Simulation summary

titanium aluminum carbide (Ti₆Al₂C) [Fm3̄m, #225] was studied in r2SCAN, where its net magnetic moment equals 0.26 μB/atom.